DFT results

Within r²SCAN, Ba5Ga5As (P-6m2) is found to have an electric field gradient Vzz at As of -3.04 ×10²¹ V/m², an arsenic electric field gradient (EFG) asymmetry parameter of 0.00, an As quadrupolar coupling constant CQ (absolute value) of 22.9 MHz and a highest NQR transition frequency for As of 11.4 MHz.
Ti₂CoGa₃ (P6₃/mmc) was studied in r²SCAN, where its Ti 3d PDOS per atom integrated over occupied states equals 2.9, its occupied Ti 3d band center relative to the Fermi level equals -1.53 eV, its Co 3d PDOS per atom integrated over occupied states equals 7.9, its occupied Co 3d band center relative to the Fermi level equals -1.77 eV, its Ga 4s PDOS per atom integrated over occupied states equals 1.0 and its occupied Ga 4s band center relative to the Fermi level equals -7.40 eV.
C12H11Br2CuN3 (P21) was studied in r2SCAN+rVV10, where its B/G equals 2.65, its longitudinal wave velocity equals 2.88 km s⁻¹, its transverse acoustic velocity equals 1.44 km s⁻¹, its Debye-averaged speed of sound equals 1.62 km s⁻¹, its Debye temperature equals 217 K and its minimal lattice thermal conductivity (k_min) equals 0.65 W m-1 K-1.
Within r²SCAN, BaCa(BO₃)F (Cm) is found to have a bulk modulus K of 78 GPa.